DFT results

According to r²SCAN, Li5AtCl4 [P3m1] has a hole mass (in the ab plane) of 0.65 m_e. According to r²SCAN, RaLaZnRuO$_{6}$ [Cm] has a hole mass (at 10° from the normal to the bc plane) of 7.0 m_e, a hole mass (along b) of 10 m_e and a hole mass (at 10° from c) of 12 m_e.